Computed values

- MgCl<sub>2</sub> surface with (10-14) orientation, reaction Mg* + PF3(g) → Mg(PF3)* at a top Mg atom (originally bonded to 5 Cl), 1.56 nm² surface cell: ωB97M-V//r²SCAN+rVV10 (remark: not checked against measurements) ΔE of ligand uptake -0.37 eV
- fluorinated (-111)-oriented slab of monoclinic ZrO<sub>2</sub> with 18.0 × 10¹⁴ fluorine atoms per cm², reaction Zr* + F* + SiCl4(g) → ZrCl* + SiFCl3(g) at a top Zr atom (originally bonded to 6 F; already out on the surface, 6.4 Å from its lattice site), on a reconstructed surface, cell area 1.33 nm²: HSE06-D3(BJ)//r²SCAN+rVV10 (remark: not checked against measurements; the surface has many rebuilt forms, and lower ones may exist; the surface is metastable, as it has a lower form) ΔE of ligand uptake -0.29 eV
- HfF<sub>4</sub> surface with (-111) orientation, reaction Hf(acac)* + F* + Sn(acac)2(g) → Hf(acac)2* + SnF(acac)(g) at a top Hf atom (originally bonded to 6 F), 1.78 nm² surface cell: HSE06-D3(BJ)//r²SCAN+rVV10 (remark: not checked against measurements) ΔE of ligand uptake -0.73 eV
- HfF<sub>4</sub> surface with (-111) orientation, reaction Hf* + F* + Ga(NMe2)3(g) → Hf(NMe2)* + GaF(NMe2)2(g) at a top Hf atom (originally bonded to 6 F), 1.78 nm² surface cell: r²SCAN+rVV10 (remark: not checked against measurements) ΔE of ligand uptake 0.01 eV
- CaF<sub>2</sub> surface with (111) orientation, reaction Ca* + F* + SiI4(g) → CaI* + SiFI3(g) at a top Ca atom (originally bonded to 7 F), 1.52 nm² surface cell: RPBE//r²SCAN+rVV10 (remark: not checked against measurements) ΔE of ligand uptake -0.36 eV
- YF3(010) with one added YF3 unit, reaction Y(hfac)2* + F* + Hhfac(g) → Y(hfac)3* + HF(g) at the added Y atom (originally bonded to 6 F), 1.66 nm² cell: RPBE//r²SCAN+rVV10 (remark: not checked against measurements) ΔE of ligand uptake 1.36 eV
- SrF<sub>2</sub> surface with (111) orientation, reaction Sr* + PMe3(g) → Sr(PMe3)* at a top Sr atom (originally bonded to 7 F), 1.29 nm² surface cell: r²SCAN+rVV10 (remark: not checked against measurements) ΔE of ligand uptake -0.54 eV
- GaN(0001) with 75 % F coverage relative to top-layer Ga, reaction Ga* + F* + Zn(C2H5)2(g) → Ga(C2H5)* + ZnF(C2H5)(g) at a top Ga atom (originally bonded to 3 N and 3 F), 1.40 nm² surface cell: rev-vdW-DF2//r²SCAN+rVV10 (remark: not checked against measurements; the polar slab has an unscreened field) ΔE of ligand uptake -0.51 eV
- a-GaF<sub>3</sub>, reaction Ga* + F* + H(Me2amd)(g) → Ga(Me2amd)* + HF(g) (Me2amd = N,N'-dimethylacetamidinate) at a top Ga atom (originally bonded to 5 F), 1.39 nm² surface cell: r²SCAN+rVV10 (remark: not checked against measurements; one site of one small amorphous model) ΔE of ligand uptake -0.77 eV
- (110)-oriented rutile GeO<sub>2</sub> with a bare surface, reaction Ge(hfac)3* + Hhfac(g) → Ge(hfac)4* + H* (on O) at a top Ge atom (originally bonded to 5 O), 1.43 nm² surface cell: ωB97M-V//r²SCAN+rVV10 (remark: not checked against measurements; a state may be metastable; crowded by its periodic images; sensitive to the slab's thickness) ΔE of ligand uptake -0.26 eV
- ZnF2(110), reaction Zn* + CH3CN(g) → Zn(CH3CN)* at a top Zn atom (originally bonded to 5 F), 1.65 nm² cell: RPBE//r²SCAN+rVV10 (remark: not checked against measurements) ΔE of ligand uptake -0.52 eV
- fluorinated alpha-Al<sub>2</sub>O<sub>3</sub>(0001), 15.3 F/nm², reaction Al(NH2)* + F* + NH3(g) → Al(NH2)2* + HF(g) at a top Al atom (originally bonded to 3 O and 3 F), 1.37 nm² surface cell: RPBE//r²SCAN+rVV10 (remark: not checked against measurements; a state may be metastable) ΔE of ligand uptake 1.09 eV